DFT results

At the PBE level, cubic fluoroperovskite BeRbF3 shows a density of 4.38 g/cm³, an energy above competing phases of 471 meV/atom and a cohesive energy of 4.26 eV/atom.
According to r2SCAN+U, CrInCs2Cl6 (space group Cmmm) has a density of 3.56 g/cm³ and an energy above competing phases of 21 meV/atom.
At the r2SCAN level, BiNi2Y2Sb (space group Cm) shows a density of 7.97 g/cm³, an energy above competing phases of 1 meV/atom and a cohesive energy of 4.60 eV/atom.
At the r2SCAN+rVV10 level, In(OH)3 (space group P1) shows a density of 4.08 g/cm³ and a cohesive energy of 3.96 eV/atom. In the lab, In(OH)3 (dzhalindite, Im-3) shows a density of 4.34 g/cm³ (X-ray density).
According to r2SCAN+rVV10, manganese selenide (space group P4/nmm) has a density of 4.80 g/cm³, an energy above competing phases of 54 meV/atom and a cohesive energy of 3.96 eV/atom. In the lab, MnSe (Fm-3m) shows a density of 5.45 g/cm³. In the lab, MnSe (α, Fm-3m) shows a cohesive energy of 697.5 kJ/mol (298 K, mass spectrometry).
According to PBE, In6Pt3Rh2 (space group P4/mmm) has a density of 11.78 g/cm³, an energy above competing phases of 56 meV/atom, a cohesive energy of 4.21 eV/atom and a states at Fermi level of 0.57 per eV per atom.
At the r2SCAN level, RhSi3P3 (space group Cm) shows a density of 3.98 g/cm³, an energy above competing phases of -99 meV/atom and a cohesive energy of 4.72 eV/atom.
At the r2SCAN level, elpasolite ScNaCs2F6 (space group Fm-3m) (nonmagnetic calculation) shows a density of 4.33 g/cm³ and a cohesive energy of 4.76 eV/atom.